First-principles data

| crystal | space group | case | theory | result |
|---|---|---|---|---|
| Nb2VAu2 | I4/mmm | - | PBEsol | DOS near E$_{F}$ (about ±0.2 eV) 0.753 states/eV per atom |
| TiRuFeAl | F-43m | (110) surface, 8.4 Å film | BEEF-vdW | total magnetic moment per atom 0.23 Bohr magnetons per atom |
| Ti2Si3C5 | Imm2 | - | r²SCAN | unit-cell parameter a 3.152 Å; lattice parameter b 16.34 Å; lattice parameter c 4.427 Å |
| Pd$_{3}$PtZnCd | I4/mmm, tetragonal | - | PBEsol | volume per atom 15.0 Å³/atom |